Simulation summary

Ga3AlNAs3 (Pmm2) was studied in DFT (PBEsol), where its density of states within about 0.2 eV of the Fermi level equals 0.044 states/eV per atom.
RuCoPbO$_6$ (P312) (under 6 GPa pressure) was studied in DFT (r2SCAN), where its density of states within about 0.2 eV of the Fermi level equals 0.332 states/eV per atom, its spin polarisation near the Fermi level equals -13.12 % and its largest spin moment on one atom equals 1.560 μB.